{"compound": "hexagonal rubidium praseodymium cadmium sulfide RbPrCdS₃", "space_group": "P6₃mc", "method": "DFT (r2SCAN)", "formation energy [eV per atom]": -1.7}
{"compound": "monoclinic Ca1 K1 S3 Si1", "space_group": "C2/m", "system": "temperature: 300", "method": "DFT (r2SCAN)", "lattice thermal conductivity along c at 300 K by the Boltzmann equation in r2SCAN [W/(m K)]": 1.54}